{"compound": "hexagonal Zr5NiPb3", "space_group": "P63/mcm", "method": "r²SCAN", "stiffness coefficient c11 [GPa]": 198, "stiffness coefficient c12 [GPa]": 78.0, "stiffness coefficient c13 [GPa]": 59.7, "stiffness coefficient c33 [GPa]": 186, "stiffness coefficient c44 [GPa]": 58.0}
{"compound": "orthorhombic NaCuSc2Se4", "space_group": "Cmcm", "method": "r²SCAN", "E(VB) − E(VB−1) [eV]": 0.05}
{"compound": "V4Mo3Cr", "space_group": "P4/mmm", "method": "r²SCAN", "closest V–Cr contact distance [Å]": 2.59, "closest V–Mo contact distance [Å]": 2.64}
{"compound": "monoclinic BiGaZrO5", "space_group": "C2/c", "method": "HSE", "theoretical lowest direct bandgap [eV]": 3.19, "theoretical E_g (with SOC) [eV]": 2.74, "theoretical direct gap E_g,dir with spin-orbit coupling included [eV]": 2.81}
{"compound": "cubic ScHfCo4", "space_group": "F-43m", "method": "r²SCAN", "absolute local spin moment on Sc including SOC [μB]": 0.33, "absolute local spin moment on Hf including SOC [μB]": 0.35, "absolute local spin moment on Co including SOC [μB]": 1.40, "total m_s (with SOC) [μB per formula unit]": 4.04}
{"compound": "tetragonal TiTa2Cr", "space_group": "P4/mmm", "method": "r²SCAN", "D(E_F) [per eV per atom]": 1.28}
{"compound": "crawfordite (Na3Sr(CO3)(PO4))", "method": "r²SCAN", "average Bader volume per Na atom [Å^3]": 8.7, "average Bader volume per Sr atom [Å^3]": 16.3, "average Bader volume per C atom [Å^3]": 3.5, "average Bader volume per P atom [Å^3]": 2.8, "average Bader volume per O atom [Å^3]": 16.6}
{"compound": "trigonal Cd2PbAs2", "space_group": "P-3m1", "method": "r2SCAN+rVV10", "imaginary part of the interband dielectric function at 0.5 eV": 0.91, "imaginary part of the interband dielectric function at 0.75 eV": 4.9, "imaginary part of the interband dielectric function at 1 eV": 8.9, "imaginary part of the interband dielectric function at 1.25 eV": 19, "imaginary part of the interband dielectric function at 1.5 eV": 37, "imaginary part of the interband dielectric function at 2 eV": 23}
{"compound": "orthorhombic ZrAuZnGa", "space_group": "Pmmm", "method": "r²SCAN", "average partial charge on zirconium by Bader partitioning [e]": 1.51, "average partial charge on gold by Bader partitioning [e]": -1.19, "average partial charge on zinc by Bader partitioning [e]": -0.01, "average partial charge on gallium by Bader partitioning [e]": -0.31}
{"compound": "triclinic C10H12O3", "space_group": "P-1", "method": "HSE", "theoretical electronic band gap [eV]": 4.61}
{"compound": "Y8CP3Se3", "space_group": "R-3m", "method": "r²SCAN", "ρ × λ (worst axis) [×10⁻¹⁶ Ω m²]": 40.1}
{"compound": "rhombohedral ScZr2NbZn8", "space_group": "R3m", "method": "r²SCAN", "electric field gradient V_zz at Sc [×10²¹ V/m²]": -0.04, "quadrupole asymmetry parameter for scandium": 0.00, "absolute value of eQV_zz/h at the scandium nucleus [MHz]": 0.217, "max. NQR freq. (Sc) [MHz]": 0.047, "electric field gradient V_zz at Nb [×10²¹ V/m²]": -3.24, "quadrupole asymmetry parameter for niobium": 0.00}
{"compound": "monoclinic Ag2Mg3Br8", "space_group": "C2/m", "method": "r2SCAN+rVV10", "b-axis hole effective mass [m₀]": 0.97, "effective hole mass along a direction tilted 2° from the c axis [m₀]": 3.9, "hole effective mass at 2° from the a* axis [m₀]": 12}
{"compound": "monoclinic Y2HfNbN4", "space_group": "P2/m", "method": "r²SCAN", "N 2p orbital occupancy per atom": 4.1, "band center ε_2p − E_F of occupied N states [eV]": -4.78}
{"compound": "hexagonal MnSn", "space_group": "P6/mmm", "method": "r²SCAN", "formation energy per atom [eV atom⁻¹]": -0.04}
{"compound": "monoclinic ordered SnSe0.5S0.5", "space_group": "P21/m", "method": "r2SCAN+rVV10", "density-of-states mass m_d* for holes [m₀]": 0.53, "valence band effective density of states N_v at 300 K [per cm³]": 9.7e+18, "E(VB) − E(VB−1) [eV]": 0.24}
{"compound": "monoclinic La3O3(PO4)", "space_group": "C2/m", "method": "r²SCAN", "E(VB) − E(VB−1) [eV]": 0.00}
{"compound": "SrCaNiSi", "space_group": "R3m", "method": "r2SCAN+rVV10", "ħω_p (intraband, unscreened) [eV]": 3.47, "minimum unscreened plasma energy over polarizations [eV]": 1.52, "lowest plasmon energy [eV]": 11.14, "plasmonic figure of merit −ε′/ε″ at 633 nm": 0.68, "solar absorptance at zero transmittance [%]": 40, "T_lum (film thickness 10 nm) [%]": 51}
{"compound": "monoclinic Co4RhIr3", "space_group": "C2/m", "system": "193Ir Mössbauer spectrum", "method": "r²SCAN", "site-averaged isomer shift δ_IS (rel. to Ir metal) [mm/s]": 0.67}
{"compound": "tetragonal LuFe4Ge2", "space_group": "P42/mnm", "method": "r²SCAN", "average partial charge on lutetium by Bader partitioning [e]": 1.61, "average partial charge on iron by Bader partitioning [e]": 0.06, "average partial charge on germanium by Bader partitioning [e]": -0.92}
{"compound": "rhombohedral K4CaCl6", "space_group": "R-3c", "method": "r2SCAN+SOC", "SOC-induced valence-band spin splitting [meV]": 0.00, "spin-splitting parameter α of the valence band [eV Å]": 0.00, "conduction-band spin splitting [meV]": 0.00, "spin-splitting strength α in the conduction band [eV Å]": 0.00}
{"compound": "monoclinic Tl4CeTe4", "space_group": "C2/m", "method": "r2SCAN+rVV10", "average Bader volume per Tl atom [Å^3]": 33.4, "average Bader volume per Ce atom [Å^3]": 21.5, "average Bader volume per Te atom [Å^3]": 41.0}
{"compound": "cubic Y2RuRh", "space_group": "Fm-3m", "method": "r²SCAN", "imaginary part of the interband dielectric function at 3 eV": 9.3, "imaginary part of the interband dielectric function at 5 eV": 9.8}
{"compound": "Sr4SiP4", "space_group": "P-43n", "method": "r2SCAN+rVV10", "energy above the convex hull [meV/atom]": 0.0, "cohesive energy per atom [eV atom⁻¹]": 4.21, "density ρ [g cm⁻³]": 3.50}